First-principles data

When a nearest-neighbor Sc$_{Zr}$–Cl$_{O}$ pair in monoclinic zirconium(IV) oxide [P2$_1$/c] (charge +1, spin 1/2, on the O site with 3 Zr at a mean 2.09 Å, about C1 symmetry, nucleus: Cl with 3 O at 2.40 to 2.73 Å, 1 Sc at 2.41 Å and 3 Zr at 2.54 to 3.09 Å, part of the defect, 2.4 Å from the atom with the most spin) is calculated with r²SCAN on HSE06 geometries (remark: this charge is never the stable one; the isotropic part lacks core polarization; in a test radical the isotropic part was over 25% off the all-electron value), the a$_{iso}$(³⁵Cl) is 66.7 MHz and the axial part b of the chlorine-35 hyperfine interaction (where A∥ = a + 2b) is 24.5 MHz.